Formula	System	Method	Remark	Ga 2p3/2 BE (vs. E_vac of the adsorbate-free surface, one-point calibration to experiment) [eV]
bare GaN(10-10)	surface Ga atom (bonded to 4 N, and to Al of the adsorbate; 1.2 Å below the adsorbate-free surface's top heavy atom) beside intact adsorbed AlCl3, coverage 1.01 per nm²	HSE06 ΔSCF on r²SCAN+rVV10 geometries	its lab check passed, but had no case like this; its calibration, in a metal, may not carry over; at best metastable, as a reacted form is lower	1121.74